crystal  symmetry  system  functional  remark  result
short-circuited IrO2(100)/Pca2_1-HfO2(001)/IrO2(100) heterostructure with each electrode terminated by its O plane  -  8 cation planes thick, rutile IrO2 strained to fit the film, abrupt single-domain model, polarization counted from cubic fluorite  r²SCAN+rVV10  not checked against measurements; the electrode is strained by up to 5.1%; the film became distorted at an interface  out-of-plane polarization in the film's middle as a share of the bulk's 64 %
platinum (Pt)  #225  unsupported (111) film with a thickness of 0.68 nm, made, [10-1] transport, 3 ML slab, 300 K  RPBE on rescaled PBEsol geometries  not checked against measurements  ballistic conductance per width (Fermi level shifted by -0.2 eV) 18.1 G₀/nm; ballistic conductance per width (Fermi level shifted by -0.1 eV) 18.4 G₀/nm; ballistic conductance per width (Fermi level shifted by +0.1 eV) 14.8 G₀/nm; ballistic conductance per width (Fermi level shifted by +0.2 eV) 14.4 G₀/nm
amorphous In-Ga-Zn-O (In:Ga:Zn = 5:1:6)  -  O atom (bonded to 1 In, 1 Ga and 2 Zn; 2.64 Å from the defect) at an O vacancy holding two H (charge +2; as one H on metal and a hydroxyl; the missing O was bonded to 1 In, 1 Ga and 1 Zn; nearest metals Zn at 1.7 Å, Ga at 2.0 Å, In at 2.8 Å, Zn at 3.3 Å and Zn at 3.3 Å)  r2SCAN  such values missed their lab check; a learned potential made the glass  quadrupole coupling C_Q of ¹⁷O 3.34 MHz; field-gradient asymmetry η 0.72
gaseous Al(allyl)  -  name: (allyl)aluminium  ωB97X-D3(BJ)  -  zero-point energy 1.876 eV
cobalt monosilicide (CoSi)  #198  off-center S_Co  LAK + defect scattering theory  not checked against measurements; only the initial slope, as a whole at.% may add far less; may not be converged with the cell's size  residual resistivity in the dilute limit 1520 μΩ cm per at.%
isolated system of one neutral bromine atom and one neutral mercury atom  -  lowest state found, impact parameter b = 0, vs. Ecm  scalar-relativistic Hartree-Fock  not checked against measurements  distance of closest approach (at 1000 eV) 0.706 Å; distance of closest approach (at 3000 eV) 0.516 Å
Au2Ga  #36  geometry optimized at the r²SCAN level, axis convention a < c < b  PBEsol  -  ballistic conductance per area (across the (111) plane) 0.312 ×10¹⁵ S/m²
gas-phase reaction B(NEtMe)3 + H2O → B(NEtMe)2(OH) + HNEtMe  -  -  transition-state theory on ωB97M(2)//PBE0-D3(BJ)  not checked against measurements; the barrier from the reactants' complex may be much higher  log10 of the rate per molecule in s⁻¹ under 100 Pa of the co-reactant (200 °C) -9.2; log10 of the rate per molecule in s⁻¹ under 100 Pa of the co-reactant (300 °C) -7.1; log10 of the rate per molecule in s⁻¹ under 100 Pa of the co-reactant (400 °C) -5.7
diffusion of the Mo vacancy along the coincidence interface of tetragonal MoSi2(110) with Ta-terminated WC-type TaN(0001)  -  4:9 supercell match, relative rotation 0.1°, with the strain (2.8% and 2.5%) applied to TaN  RPBE  the same calculation in r2SCAN missed its lab check; an idealized interface  segregation energy from the same defect in bulk MoSi2 (negative if bound) -2.14 eV
dysprosium-doped HfO2 in the polar Pca2_1 phase, Dy on 12.5% of cation sites with compensating V_O on 3.12% of O sites  -  0 GPa, Hf28Dy4O62 quasirandom supercell, single configuration, single domain, 1-axis on the long axis, 3-axis on the polarization vector as defined from cubic fluorite  r²SCAN+rVV10  not checked against measurements  piezoelectric constant e33 -0.75 C/m²; piezoelectric constant e31 -0.13 C/m²; piezoelectric constant e32 -1.07 C/m²; piezoelectric constant e15 0.24 C/m²; piezoelectric constant e24 0.66 C/m²
reaction SiHCl2* → SiHCl* + Cl* on Si-terminated ZrSi2(021) (axes c < a < b)  -  -  harmonic transition-state theory on RPBE//rev-vdW-DF2  -  log10 of the forward rate constant in s⁻¹ (200 °C) 6.6; log10 of the forward rate constant in s⁻¹ (300 °C) 7.6; log10 of the forward rate constant in s⁻¹ (400 °C) 8.3; log10 of the backward rate constant in s⁻¹ (300 °C, per site at unit coverages) 2.9
Ge(100)-(2×1), with one H on each dimer atom  -  etch step (*Ge)GeF3 + HF(g) + HF(g) → *GeH + GeF4(g) + HF(g) (HF breaking the last Ge-Ge back bond, with a second HF as the proton's relay; once the site has reacted with 2 HF), 1.28 nm² cell  RPBE//r²SCAN+rVV10  not checked against measurements  co-adsorption energy of both molecules before reaction (negative if bound) -0.21 eV; reaction energy (from the separated reactants to the separated products, at the best site found) -0.04 eV
CH3NCH2* → CH3NCH* + H* on the Si-terminated C54-TiSi2(111) surface  -  -  harmonic transition-state theory on r²SCAN+rVV10//rev-vdW-DF2  the same calculation in rev-vdW-DF2 missed its lab check on barriers  log10 of the forward rate constant in s⁻¹ (200 °C) 3.7; log10 of the forward rate constant in s⁻¹ (300 °C) 5.3; log10 of the forward rate constant in s⁻¹ (400 °C) 6.5; log10 of the backward rate constant in s⁻¹ (300 °C, per site at unit coverages) 6.4; log10 of the reaction probability per collision from the gas (300 °C) 0.0
bare AlN(10-10)  -  band of the rock of CH3 bonded to Si (the highest in wavenumber of 3 such; one mode per cell) at the reacting site after the step SiMe3(NMe2) → SiMe3* + NMe2*, lateral cell size 0.9 nm²  PBEsol  the product may have lower forms  harmonic wavenumber 843 cm-1
amorphous InZnO_x (In/Zn = 1/1)  -  Zn atom (bonded to 4 O; 2.96 Å from the defect) at interstitial H (charge -1; as H on metal; nearest metals In at 1.8 Å, Zn at 2.3 Å, Zn at 2.7 Å, Zn at 2.9 Å and Zn at 3.0 Å)  HSE06 on r²SCAN geometries  such values missed their lab check; a learned potential made the glass; usually not the lowest form at this charge; includes a lasting rearrangement of the glass  quadrupole coupling C_Q of ⁶⁷Zn 24.3 MHz
F-doped β-Ga2O3 (C2/m, 1.11% of O sites substituted, 6.3×10²⁰ cm⁻³)  -  ordered array of neutral impurities, 3 nearest-neighbor Ga of which 1 tetrahedral, pure host's r2SCAN lattice, local symmetry Cs, spin-orbit coupling neglected  LAK on r²SCAN geometries  not checked against measurements; another form is close in energy, and other methods may prefer it  Fermi level above the conduction band edge (undoped host with as many electrons in jellium) 0.820 eV